Computed values

crystal & symmetry & functional & effective density of valence states at 300 K [per cm³] & distance to the next valence band of its spin [eV] & distance to the valence top of the other spin [eV] \\
\hline
Mn2FeSnO6 & #1 & r2SCAN+U & 1.1e+20 & 0.43 & 1.46 \\